Calculated properties

With SG4, we obtain for MoRhCu2 in P4/mmm a density of states within about 0.2 eV of the Fermi level of 1.177 states/eV per atom and a mean Fermi velocity of 2.977 10⁵ m/s. With SCAN, we obtain for La6SbAs2Te3 in #12 (remark: doubtful: it includes the strain energy of another functional's geometry) an energy of mixing from La2AsTe and La2SbTe in the P4/mmm structure of -0.667 meV/atom. Calculations on Sn2Pb3Se6 in #5 with PET-MAD-S 1.6 (machine-learned potential) yield a shear modulus (Hill average) of 16.11 GPa, a Young's modulus (Hill average) of 40.57 GPa, a Poisson's ratio (Hill average) of 0.259, a longitudinal speed of sound in a polycrystal of 2.718 km/s, a transverse speed of sound in a polycrystal of 1.550 km/s and an elastic Debye temperature of 165.1 K. With r²SCAN, we obtain for SrY2Ag2Au in #107 a formation energy of -0.50 eV per atom. Calculations on Ta2Mn in #11 with MACE-MPA-0 (machine-learned potential) (remark: without LO-TO splitting) yield a highest zone-center phonon frequency of 203 cm⁻¹. With GAM, we obtain for Zn2GeSiN4 in #82 (remark: without LO-TO splitting) a highest zone-center phonon frequency of 787 cm⁻¹. Calculations on TiMnNiAl in #216 with PET-OMat-S (machine-learned potential) yield a shear modulus (Hill average) of 90.10 GPa, a Young's modulus (Hill average) of 231.6 GPa, an elastic constant C11 of 293.1 GPa, an elastic constant C12 of 123.3 GPa, an elastic constant C44 of 93.74 GPa and a Poisson's ratio (Hill average) of 0.285. Calculations on MgCd2Zn2Se5 in #160 (cell parameters taken from MgCd2Zn2S5) with r²SCAN0 yield a computed smallest direct gap of 3.337 eV. Calculations on gray Se with rVV10 (remark: without LO-TO splitting) yield a highest zone-center phonon frequency of 193 cm⁻¹. Experiment gives it a highest zone-centre phonon of 29.5 meV (trigonal, A1 mode, Raman). Calculations on Ba2PdPtGe6 in Amm2 with r²SCAN yield an elastic Debye temperature of 278.8 K. Calculations on Cu2Ga2SeS3 in #5 with GGA-PBEsol yield a longitudinal speed of sound in a polycrystal of 5.221 km/s, a transverse speed of sound in a polycrystal of 2.740 km/s and an elastic Debye temperature of 341.8 K. Calculations on LaRhP in P-6m2 with GGA-PBEsol yield a formation energy of -1.25 eV per atom. With HSE, we obtain for TaNb2Ga in #123 an elastic Debye temperature of 365.8 K. Calculations on GaAl3N3P in P3m1 with RPA@r²SCAN yield a formation energy of -0.93 eV per atom. Calculations on Cu2AuAsSe4 in #121 with GGA-PBEsol (remark: doubtful: the cell and its end members may not have kept one structure) yield an energy of mixing from Cu3AsSe4 and Au3AsSe4 in the I-42m structure of -0.656 meV/atom. With PET-OMat-S (machine-learned potential), we obtain for CdAl4As4Se in #160 a shear modulus (Hill average) of 34.04 GPa, a Young's modulus (Hill average) of 86.29 GPa, an elastic constant C11 of 112.4 GPa, an elastic constant C12 of 38.01 GPa, an elastic constant C13 of 32.15 GPa and an elastic constant C33 of 127.5 GPa.